Calculated properties

PBEsol with a finer k-mesh on r2SCAN+rVV10 geometries predicts that the W(110)/HfO<sub>2</sub>(100)/W(110) heterostructure in short circuit with HfO<sub>2</sub> in the P42/nmc phase (8 cation planes thick, clamped to the polar phase's lattice, pseudocubic indices, fourfold axis in the plane along the polar phase's long axis, bcc W strained to fit the film, abrupt single-domain model) (remark: not checked against measurements) has a ΔE vs. the same capacitor with a polar film of 80 meV per formula unit.

PBEsol with a finer k-mesh on r2SCAN+rVV10 geometries predicts that a shorted capacitor of tetragonal (P42/nmc) Hf0.5Zr0.5O2 (100) between Ti-ended TiN(111) electrodes (8 cation planes thick, ordered alloy, clamped to the polar phase's lattice, pseudocubic indices, fourfold axis in the plane along the polar phase's long axis, rock-salt TiN strained to fit the film, abrupt single-domain model) (remark: not checked against measurements; the reference film became distorted at an interface) has a ΔE vs. the same capacitor with a polar film of 32 meV per formula unit.

PBEsol with a finer k-mesh on r2SCAN+rVV10 geometries predicts that the Mo(110)/HfO<sub>2</sub>(100)/Mo(110) heterostructure in short circuit with HfO<sub>2</sub> in the P42/nmc phase (8 cation planes thick, clamped to the polar phase's lattice, pseudocubic indices, fourfold axis in the plane along the polar phase's long axis, bcc Mo strained to fit the film, abrupt single-domain model) (remark: not checked against measurements) has a ΔE vs. the same capacitor with a polar film of 67 meV per formula unit.

LDA on r2SCAN+rVV10 geometries gives a shorted capacitor of monoclinic (P21/c) Hf0.5Zr0.5O2 (001) between Si-ended CoSi2(001) electrodes (8 cation planes thick, ordered alloy, clamped to the polar phase's lattice, twofold axis a along the polar phase's long axis, fluorite-type CoSi2 strained to fit the film, abrupt single-domain model) (remark: not checked against measurements; the electrode is strained by up to 5.1%) a ΔE vs. the same capacitor with a polar film of -19 meV per formula unit and a part of the energy relative to the polar capacitor that comes from the two interfaces and the field of 0.21 J/m².